## Pd4Ni2Si3 (Amm2)
DFT (r2SCAN) results
density of states within about 0.2 eV of the Fermi level: 0.222 states/eV per atom

## (111)-oriented B32 ZnLi surface, slab thickness = 10.5 Å
DFT (LDA) results
density of states within about 0.2 eV of the Fermi level: 0.508 states/eV per atom

## (100)-oriented tetragonal Au2Sc surface (#139), slab thickness = 3.5 Å
DFT (r2SCAN) results
density of states within about 0.2 eV of the Fermi level: 0.737 states/eV per atom

## WC-type NbN (P-6m2), (11-20) surface, 5.9 Å film
DFT-PBEsol results
density of states within about 0.2 eV of the Fermi level: 0.582 states/eV per atom

## HgIn2, (100) film, about 9 Å thick, with Zn for the outermost Hg
vdW-DF-cx results
remark: doubtful
density of states within about 0.2 eV of the Fermi level: 0.502 states/eV per atom

## (110)-oriented tetragonal AlZnMn2 surface (#123), slab thickness = 7.7 Å
DFT-PBEsol results
density of states within about 0.2 eV of the Fermi level: 0.877 states/eV per atom
spin polarisation near the Fermi level: -27.56 %
largest spin moment on one atom: 3.043 μB

## GaAl6 (C2/m)
DFT (LDA) results
density of states within about 0.2 eV of the Fermi level: 0.395 states/eV per atom

## (100)-oriented orthorhombic Co2Ir surface (#71), slab thickness = 5.1 Å
DFT-PBEsol results
remark: doubtful
density of states within about 0.2 eV of the Fermi level: 2.389 states/eV per atom

## ScTaFe (Fmmm), (110) surface, 4.5 Å film
DFT-PBEsol results
remark: doubtful
density of states within about 0.2 eV of the Fermi level: 1.147 states/eV per atom

## Mn2BiAs (P-6m2), (11-20) surface, 3.8 Å film
WC results
density of states within about 0.2 eV of the Fermi level: 0.632 states/eV per atom
spin polarisation near the Fermi level: -4.15 %
largest spin moment on one atom: 3.279 μB

## (100)-oriented orthorhombic VTa surface (#65), slab thickness = 6.4 Å
DFT-PBE results
density of states within about 0.2 eV of the Fermi level: 1.597 states/eV per atom

## tetragonal Pt8Ti (#139)
DFT-PBE results
density of states within about 0.2 eV of the Fermi level: 0.955 states/eV per atom

## (110)-oriented cubic RuAl2 surface (#225), slab thickness = 10.2 Å
revPBE results
density of states within about 0.2 eV of the Fermi level: 0.452 states/eV per atom

## (001)-oriented monoclinic RhRu surface (#12), slab thickness = 18.5 Å
DFT-PBE results
density of states within about 0.2 eV of the Fermi level: 1.332 states/eV per atom

## (100)-oriented orthorhombic BaSi surface (#63), slab thickness = 7.4 Å
DFT-PBEsol results
density of states within about 0.2 eV of the Fermi level: 0.830 states/eV per atom

## (100)-oriented orthorhombic CoDySi surface (#62), slab thickness = 3.5 Å
DFT-PBE results
density of states within about 0.2 eV of the Fermi level: 2.378 states/eV per atom
spin polarisation near the Fermi level: -89.25 %
largest spin moment on one atom: 4.511 μB

## (110)-oriented cubic V surface (#229), slab thickness = 16.7 Å
DFT (r2SCAN) results
density of states within about 0.2 eV of the Fermi level: 1.553 states/eV per atom

## Nb4CN2 (I-4m2), (100) surface, 6.6 Å film
DFT-PBE results
density of states within about 0.2 eV of the Fermi level: 0.517 states/eV per atom

## B2 IrAl (Pm-3m), (110) surface, 6.3 Å film
DFT (LDA) results
density of states within about 0.2 eV of the Fermi level: 0.535 states/eV per atom

## (001)-oriented orthorhombic CoMn2O3 surface (#71), slab thickness = 4.5 Å
DFT-PBE results
density of states within about 0.2 eV of the Fermi level: 0.706 states/eV per atom
spin polarisation near the Fermi level: -30.39 %
largest spin moment on one atom: 4.522 μB

## (110)-oriented CsCl-type TiCo surface, slab thickness = 10.5 Å
DFT (r2SCAN) results
remark: doubtful
density of states within about 0.2 eV of the Fermi level: 0.612 states/eV per atom
spin polarisation near the Fermi level: 35.17 %
largest spin moment on one atom: 1.346 μB

## Sc2In, (10-10) film, about 9 Å thick, with Hf for the outermost Sc
DFT-PBEsol results
density of states within about 0.2 eV of the Fermi level: 1.213 states/eV per atom

## AuO2, (001) surface slab, thickness ~7 Å, Ag replacing the outermost Au atoms
PBE+D3(BJ) results
density of states within about 0.2 eV of the Fermi level: 1.476 states/eV per atom

## (10-10)-oriented hexagonal SiC surface (#194), slab thickness = 12.4 Å
DFT-PBEsol results
density of states within about 0.2 eV of the Fermi level: 0.351 states/eV per atom

## trigonal GaTlSeTe (#164), free-standing 2D crystal, 3L
r2SCAN+rVV10 results
density of states within about 0.2 eV of the Fermi level: 0.090 states/eV per atom

## (11-20)-oriented trigonal Sn2AuPd surface (#164), slab thickness = 6.2 Å
DFT-PBE results
remark: doubtful
density of states within about 0.2 eV of the Fermi level: 0.409 states/eV per atom

## (010)-oriented orthorhombic ordered W0.5Mo0.5GeSi surface (#65), slab thickness = 4.0 Å
DFT-PBE results
density of states within about 0.2 eV of the Fermi level: 1.133 states/eV per atom

## monoclinic ordered Ta0.5Nb0.5SSe (#8), free-standing 2D crystal, 2L
rev-vdW-DF2 results
density of states within about 0.2 eV of the Fermi level: 0.701 states/eV per atom

## AgCuAl (R3m), (11-20) surface, 7.2 Å film
DFT-PBE results
density of states within about 0.2 eV of the Fermi level: 0.390 states/eV per atom

## Ag3Ni, (111) surface slab, thickness t ≈ 9 Å
DFT (LDA) results
remark: doubtful
density of states within about 0.2 eV of the Fermi level: 0.530 states/eV per atom

## monoclinic ordered W0.5Mo0.5 (#11)
AM05 results
density of states within about 0.2 eV of the Fermi level: 0.530 states/eV per atom
mean Fermi velocity: 7.210 10⁵ m/s

## L10 PtPd (P4/mmm)
DFT-PBE results
density of states within about 0.2 eV of the Fermi level: 1.772 states/eV per atom
mean Fermi velocity: 3.426 10⁵ m/s